[vdW-DF-C09] C6Br3Cl3 in C2/c (remark: doubtful: it includes the strain energy of another functional's geometry): formation enthalpy = -0.09 eV per atom
[WC] TlMgSbBr6 in P-31m (remark: doubtful: it includes the strain energy of another functional's geometry): formation enthalpy = -1.04 eV per atom
[DFT-PBEsol] BaSrMgLaTe4 in P2/m: formation enthalpy = -1.43 eV per atom
[DFT-PBEsol] Ca2SiO4 in P21/m: formation enthalpy = -3.10 eV per atom; vs expt.: Ca2SiO4 (β (larnite), P21/c): formation enthalpy -3.339 eV/atom (298.15 K)
[MS1] Co-Pt-In compound CoPt2In3 in P-3m1 (remark: doubtful: it includes the strain energy of another functional's geometry): formation enthalpy = -0.32 eV per atom
[DFT-r2SCAN] Mg-Ta-Pd-Au compound MgTaPdAu in P4mm: formation enthalpy = -0.37 eV per atom
[SCAN] MoNi2Si2 in I4/mmm (remark: doubtful: it includes the strain energy of another functional's geometry): formation enthalpy = -0.38 eV per atom
[DFT-r2SCAN] Li2CuPS4 in I-42m: formation enthalpy = -0.84 eV per atom
[DFT-HSE06] ScInTe2 in P-3m1 (remark: doubtful: it includes the strain energy of another functional's geometry): formation enthalpy = -0.99 eV per atom
[DFT-HSE06] titanium niobium tungsten carbide (TiNb2WC4) in R3m: formation enthalpy = -0.58 eV per atom
[DFT-PBEsol] Ge2TiTe4 in C2/m: formation enthalpy = -0.26 eV per atom
[DFT-PBEsol] RbAlSbH in P63mc: formation enthalpy = -0.33 eV per atom
[BEEF-vdW] Pt3AuBi8 in R-3 (remark: doubtful: it includes the strain energy of another functional's geometry): formation enthalpy = -0.12 eV per atom
[PET-OMAD-S (machine-learned potential)] strontium copper gallium germanide (Sr2Cu2GaGe3) in Amm2: formation enthalpy = -0.44 eV per atom
[DFT-PBEsol] Ba-Au-Zn compound BaAuZn in Cmcm: formation enthalpy = -0.51 eV per atom
[DFT (LDA)] Ti-Fe-Co compound Ti2FeCo in P4/mmm (remark: doubtful: it includes the strain energy of another functional's geometry): formation enthalpy = -0.48 eV per atom
[DFT-PBEsol] K2MoBr5I in I4mm: formation enthalpy = -1.19 eV per atom
[PET-OMat-S (machine-learned potential)] V-Mo-Cr compound V3Mo2Cr4 in P-3m1: formation enthalpy = -0.06 eV per atom
[optPBE-vdW] Ti-Mn-Au compound Ti2MnAu9 in P4/mmm: formation enthalpy = -0.09 eV per atom
[AM05] ordered AlSb0.5As0.5 in P-6m2 (remark: doubtful: it includes the strain energy of another functional's geometry): formation enthalpy = -0.09 eV per atom
[SevenNet-l3i5 (machine-learned potential)] PbGe4S2Te3 in Cm: formation enthalpy = -0.19 eV per atom
[DFT-r2SCAN] PtPdTe3Se in P3m1: formation enthalpy = -0.38 eV per atom
[SevenNet-0 (machine-learned potential)] MgMnSi in P4/nmm (remark: doubtful: it relaxed to a cell whose proportions differ from the given one's by over 8%): formation enthalpy = -0.17 eV per atom
[DFT (LDA)] Nb-Mn-Pd compound NbMnPd6 in P4/mmm (remark: doubtful: it includes the strain energy of another functional's geometry): formation enthalpy = -0.30 eV per atom